Formula & System & Method & Remark & Result \\
\hline
a-HfO2 with a surface OH coverage of 6.7 per nm² & reaction Hf(NEtMe)4 → HfC12H32N4(H)* (in which the surface's O-H bond parts, with what it took from the surface in brackets; Hf(NEtMe)4 = tetrakis(ethylmethylamido)hafnium) at a full inhibitor layer of bis(dimethylamino)dimethylsilane (bound by SiMe2(NMe2)2 + H* → SiC4H12N* + C2H7N; 1.7 per nm²), in-plane cell area 1.19 nm², pressure of the gas 10 Pa & transition-state theory on optB88-vdW//r2SCAN+rVV10 & not checked against measurements; a product has no bond to the surface, and might desorb; one patch of a glass that a learned potential made; the product can fall back, so it assumes a further step that takes 1 s; with estimated vibrations & log10(r_net / s⁻¹) per site at 150 °C, competing reactions neglected -7.5; log10(r_net / s⁻¹) per site at 250 °C, competing reactions neglected -9.9; log10(r_net / s⁻¹) per site at 350 °C, competing reactions neglected -11.6 \\
Si(100)-(2×1) with two H per dimer, one on each dimer atom & reaction Si-H* + Ge2H6 → Si-GeH2(GeH3)* + H2, in-plane cell area 1.18 nm², pressure of the gas 10 Pa & transition-state theory on HSE06-D3(BJ)//r2SCAN+rVV10 & r2SCAN+rVV10 missed its lab check on sticking probabilities; an upper limit; with estimated vibrations & log10(r_net / s⁻¹) per site at 150 °C, competing reactions neglected -21.1; log10(r_net / s⁻¹) per site at 250 °C, competing reactions neglected -16.9; log10(r_net / s⁻¹) per site at 350 °C, competing reactions neglected -14.0; log10(r_net / s⁻¹) per site at 450 °C, competing reactions neglected -11.8 \\
amorphous Al2O3 with 7.2 OH per nm² & reaction O-[C3H9Si]* + MoF6 → O-MoF5* + [C3H9Si]F at a full inhibitor layer of (dimethylamino)trimethylsilane (bound by SiMe3(NMe2) + H* → SiC3H9* + C2H7N; 2.7 per nm²), less one molecule per cell,, 1.11 nm² cell, gas at 10 Pa & transition-state theory on rev-vdW-DF2//r2SCAN+rVV10 & not checked against measurements; an unconfirmed saddle; one patch of a glass that a learned potential made; the slab has a lower form; with estimated vibrations & log10(r_net / s⁻¹) per site at 250 °C, competing reactions neglected -4.7; log10(r_net / s⁻¹) per site at 400 °C, competing reactions neglected -3.8; log10(r_net / s⁻¹) per site at 550 °C, competing reactions neglected -3.2 \\
methylated a-SiO2 (SiOCH model) with 2.8 Si-CH3 and 1.4 OH per nm² & reaction Ru(C6H6)(chd) → Ru(C6H6)* + chd (with further changes of bonds; Ru(C6H6)(chd) = (benzene)(1,3-cyclohexadiene)ruthenium), in-plane cell area 1.45 nm², pressure of the gas 10 Pa & transition-state theory on ωB97M-V//r2SCAN+rVV10 & r2SCAN+rVV10 missed its lab check on sticking probabilities; a lower path may exist; one patch of a glass that a learned potential made; other bonds change too; the adsorbed product is no minimum; the slab may have a lower form; with estimated vibrations & log10(r_net / s⁻¹) per site at 150 °C, competing reactions neglected -19.6; log10(r_net / s⁻¹) per site at 250 °C, competing reactions neglected -16.4; log10(r_net / s⁻¹) per site at 350 °C, competing reactions neglected -14.1; log10(r_net / s⁻¹) per site at 450 °C, competing reactions neglected -12.5 \\
bare Cu(111) & reaction C6H13S* + H2 → HexSH + H* at a full inhibitor layer of hexanethiol (bound by HexSH → C6H13S* + ½ H2; 6.1 per nm²), 1.48 nm² cell, gas at 10 Pa & transition-state theory on optB88-vdW//r2SCAN+rVV10 & r2SCAN+rVV10 missed its lab check on layers' densities and losses; a higher saddle may lie on the way & log10(r_net / s⁻¹) per site at 150 °C, competing reactions neglected -14.5; log10(r_net / s⁻¹) per site at 250 °C, competing reactions neglected -10.0; log10(r_net / s⁻¹) per site at 350 °C, competing reactions neglected -7.2; log10(r_net / s⁻¹) per site at 450 °C, competing reactions neglected -5.5 \\
clean W(110) surface & reaction SiH(NMe2)3 → SiH(NMe2)2* + NMe2* (SiH(NMe2)3 = tris(dimethylamino)silane) at a full inhibitor layer of (dimethylamino)trimethylsilane (bound by SiMe3(NMe2) → SiC5H14N* + ½ H2; 2.0 per nm²), in-plane cell area 1.48 nm², pressure of the gas 10 Pa & transition-state theory on optB88-vdW//r2SCAN+rVV10 & not checked against measurements; an unconfirmed saddle; other bonds change too; the inhibitors move aside, over an unknown barrier; the product can fall back, so it assumes a further step that takes 1 s; with estimated vibrations & log10(r_net / s⁻¹) per site at 150 °C, competing reactions neglected -25.5; log10(r_net / s⁻¹) per site at 250 °C, competing reactions neglected -23.9; log10(r_net / s⁻¹) per site at 350 °C, competing reactions neglected -22.8 \\
clean TiN (100) facet & reaction CoCp(CO)2 → Co(CO)2* + C5H5* (CoCp(CO)2 = dicarbonyl(cyclopentadienyl)cobalt), in-plane cell area 1.16 nm², pressure of the gas 10 Pa & transition-state theory on r2SCAN+rVV10 & this method missed its lab check on sticking probabilities; a higher saddle may lie on the way; a lower path may exist; the adsorbed molecule has a nearly broken bond; the product can fall back, so it assumes a further step that takes 1 s; the saddle may be that of another motion & log10(r_net / s⁻¹) per site at 150 °C, competing reactions neglected -14.2; log10(r_net / s⁻¹) per site at 250 °C, competing reactions neglected -11.5; log10(r_net / s⁻¹) per site at 350 °C, competing reactions neglected -9.7; log10(r_net / s⁻¹) per site at 450 °C, competing reactions neglected -8.3 \\
a-Si3N4 surface bearing 4.3 NH2 groups and 4.3 NH groups per nm² & reaction C4H7O2* + H* → C3H8 + CO2* at a full inhibitor layer of butanoic acid (bound by nPrCOOH + NH2* → C4H7O2* + NH3; 4.3 per nm²), 1.16 nm² periodic slab model & transition-state theory on ωB97M-V//r2SCAN+rVV10 & r2SCAN+rVV10 missed its lab check on layers' densities and losses; its edge-sharing tetrahedra may be unusually reactive; one patch of a glass that a learned potential made; the loss may only thin the layer; the slab has a lower form & log10(r_net / s⁻¹) per site at 150 °C, competing reactions neglected -33.0; log10(r_net / s⁻¹) per site at 250 °C, competing reactions neglected -24.2; log10(r_net / s⁻¹) per site at 350 °C, competing reactions neglected -18.1; log10(r_net / s⁻¹) per site at 450 °C, competing reactions neglected -13.8 \\
hydroxylated m-ZrO2(-111) with 4.5 bridging OH/nm² & reaction O-H* + Ru(EtCp)(NC4H4) → O-Ru(NC4H4)* + EtCpH (Ru(EtCp)(NC4H4) = (ethylcyclopentadienyl)(pyrrolyl)ruthenium), in-plane cell area 1.33 nm², pressure of the gas 10 Pa & transition-state theory on HSE06-D3(BJ)//r2SCAN+rVV10 & r2SCAN+rVV10 missed its lab check on sticking probabilities; a higher saddle may lie on the way; an upper limit; with estimated vibrations & log10(r_net / s⁻¹) per site at 150 °C, competing reactions neglected -15.9; log10(r_net / s⁻¹) per site at 250 °C, competing reactions neglected -9.6; log10(r_net / s⁻¹) per site at 350 °C, competing reactions neglected -5.9; log10(r_net / s⁻¹) per site at 450 °C, competing reactions neglected -4.7 \\
a-TiO2 with a surface OH coverage of 4.1 per nm² & reaction O-H* + MoCl5 → O-MoCl4* + HCl at a full inhibitor layer of trimethoxy(propyl)silane (bound by Si(nPr)(OMe)3 + H* → SiC5H13O2* + CH4O; 2.0 per nm²), in-plane cell area 1.46 nm², pressure of the gas 10 Pa & transition-state theory on HSE06-D3(BJ)//r2SCAN+rVV10 & not checked against measurements; from a constrained structure, not a true saddle; one patch of a glass that a learned potential made; the separated products may be too high; with estimated vibrations & log10(r_net / s⁻¹) per site at 250 °C, competing reactions neglected -2.0; log10(r_net / s⁻¹) per site at 400 °C, competing reactions neglected -1.9; log10(r_net / s⁻¹) per site at 550 °C, competing reactions neglected -1.8 \\
clean Mo(110) surface & reaction [C5H13O2Si]* + Mo(NtBu)2(NMe2)2 → NMe2* + [C5H13O2Si]Mo(NtBu)2(NMe2)* (Mo(NtBu)2(NMe2)2 = bis(tert-butylimido)bis(dimethylamido)molybdenum) at a full inhibitor layer of trimethoxy(propyl)silane (bound by Si(nPr)(OMe)3 → SiC5H13O2* + CH2O* + ½ H2; 2.0 per nm²), in-plane cell area 1.54 nm², pressure of the gas 10 Pa & transition-state theory on r2SCAN+rVV10 & not checked against measurements; from a constrained structure, not a true saddle; the product can fall back, so it assumes a further step that takes 1 s; with estimated vibrations & log10(r_net / s⁻¹) per site at 150 °C, competing reactions neglected -34.7; log10(r_net / s⁻¹) per site at 250 °C, competing reactions neglected -31.8; log10(r_net / s⁻¹) per site at 350 °C, competing reactions neglected -29.8 \\
OH-covered Cu2O(100) (5.6 bridging OH per nm²), a model for native Cu oxide & reaction O-H* + HfCl4 → O-HfCl3* + HCl at a full inhibitor layer of aniline (bound by aniline + OH* → C6H6N* + H2O; 4.2 per nm²), less one molecule per cell,, in-plane cell area 1.43 nm², pressure of the gas 10 Pa & transition-state theory on optB88-vdW//r2SCAN+rVV10 & not checked against measurements; with estimated vibrations & log10(r_net / s⁻¹) per site at 150 °C, competing reactions neglected 4.0; log10(r_net / s⁻¹) per site at 250 °C, competing reactions neglected 4.0; log10(r_net / s⁻¹) per site at 350 °C, competing reactions neglected 3.8 \\